## Sb occupying Si sites at the coincidence-lattice interface of B20-structured CoSi(001) against N-terminated TiN(111), 1 solute per 1.15 nm², 6:15 surface unit cell match, twist angle 0°, TiN strain 1.5% and -2.4%
RPBE results
remark: not checked against measurements; an idealized interface, with no sites tried inside the TiN; the host has moments that may be an artifact; the interface was relaxed in a higher electronic state
lowest segregation energy, referenced to a substitutional site in bulk CoSi (negative values favour segregation): -1.49 eV

## Ru substituting for Co at the coincidence interface of B20 CoSi(001) with O-terminated α-quartz SiO2(0001), substituting for Co 1.0 Å from the interface plane, one solute atom per 1.54 nm², matched at 8:7 surface cells, rotated by 0°, SiO2 strained by 2.9% and 1.8%
DFT (r2SCAN) results
remark: not checked against measurements; an idealized interface, with no sites tried inside the SiO2; the partner has distorted; r2SCAN probably overstates its magnetism; the host has moments that may be an artifact; the interface was relaxed in a higher electronic state
solute binding energy relative to a substitutional site in bulk CoSi, negative if bound: -0.64 eV